{"formula": "GaB4P5", "sg": "Cm", "xc": "DFT-PBEsol", "softest optical mode frequency at q = 0 (negative if unstable) [1/cm]": 107.5}
{"formula": "Cu3N", "sg": "Pm-3m", "case": "-3.6% uniaxial strain along [001]", "xc": "AM05", "softest optical mode frequency at q = 0 (negative if unstable) [1/cm]": 51.58}
{"formula": "h-boron nitride", "xc": "GFN1-xTB (tight binding)", "softest optical mode frequency at q = 0 (negative if unstable) [1/cm]": 18.85}
{"formula": "In5B2P4As3", "sg": "R3m", "xc": "PET-OMat-S (machine-learned potential)", "softest optical mode frequency at q = 0 (negative if unstable) [1/cm]": 28.13}
{"formula": "rhombohedral molybdenum disulfide", "case": "pressure: 2 GPa", "xc": "vdW-DF-C09", "softest optical mode frequency at q = 0 (negative if unstable) [1/cm]": 291.3}
{"formula": "LiNaClBr", "sg": "R3m", "case": "biaxially strained by -1.5% in the (0001) plane", "xc": "DFT-PBE", "softest optical mode frequency at q = 0 (negative if unstable) [1/cm]": 81.63, "average electronic part of the relative permittivity": 2.925}
{"formula": "anatase TiO2", "sg": "I41/amd", "case": "-2.4% uniaxial strain along [001]", "xc": "PET-MAD-S 1.6 (machine-learned potential)", "softest optical mode frequency at q = 0 (negative if unstable) [1/cm]": 113.9}
{"formula": "KAsSiO", "sg": "R3m", "xc": "MACE-MPA-0 (machine-learned potential)", "remark": "doubtful: it relaxed to a cell whose proportions differ from the given one's by over 8%", "softest optical mode frequency at q = 0 (negative if unstable) [1/cm]": -57.93}